First-principles data

crystal	space group	theory	remark	result
LaNiRhGaP	P4/nmm	DFT (r2SCAN)	-	permittivity at 633 nm (ε1) -1.2; permittivity at 633 nm (ε2) 15
BaTi(AsO4)2	C2/m, No. 12	DFT (r2SCAN)	-	mean electron mass 1.70 electron masses
intermetallic Hf2Cr3Al	R-3m, No. 166	DFT (r2SCAN)	-	resistivity times mean free path along worst axis 34.9 ×10⁻¹⁶ Ω m²
C18H10N4O4Zn	P-1	r2SCAN+rVV10	-	electron mass within layers 3.5 m_e; electron density of states mass 6.1 m_e; effective density of conduction states at 300 K 3.8e+20 per cm³; distance to the next conduction band 0.05 eV; hole density of states mass 12 m_e; effective density of valence states at 300 K 1.1e+21 per cm³
Y4AlSe3 (yttrium aluminum selenide)	Pm-3m, No. 221	DFT (r2SCAN)	-	mean Bader basin volume (Y) 17.0 Å³; mean Bader basin volume (Al) 34.2 Å³; mean Bader basin volume (Se) 32.1 Å³
intermetallic BaCaZn17	R3m, No. 160	DFT (r2SCAN)	-	mean Bader basin volume (Ba) 23.9 Å³; mean Bader basin volume (Ca) 14.5 Å³; mean Bader basin volume (Zn) 16.3 Å³
Dy3Fe2Si3 (dysprosium iron silicide)	Cmcm, No. 63	DFT (r2SCAN)	4f moments left out	log moment slope with log volume 1.12; hydrostatic bulk modulus 91.7 GPa
AuNpI6 (gold neptunium iodide)	C2/m, No. 12	r2SCAN+rVV10	-	mean Bader basin volume (Au) 23.7 Å³; mean Bader basin volume (Np) 21.1 Å³; mean Bader basin volume (I) 45.5 Å³
MnGa2Te3S	P1	r2SCAN+rVV10	-	electron mass (at 12° from [1−1−1]) 0.47 m_e; electron mass (at 5° from [111]) 0.77 m_e; electron mass (at 17° from [1−11]) 0.84 m_e
CrSnIrO6 (chromium tin iridium oxide)	P4_2nm, No. 102	DFT (r2SCAN)	-	Curie temperature 339 K; mean field temperature 415 K; Curie Weiss temperature 415 K; magnon bandwidth 123 meV
FeBr3 (iron bromide)	P1, No. 1	r2SCAN+U+rVV10	-	calculated least direct gap 1.93 eV
Mo2Cr4Al3C3	C2/c	DFT (r2SCAN)	-	states at the Fermi level per eV per atom of its element (Mo 4d) 0.61; states at the Fermi level per eV per atom of its element (Cr 3d) 0.87; states at the Fermi level per eV per atom of its element (Al 3p) 0.074; states at the Fermi level per eV per atom of its element (C 2p) 0.073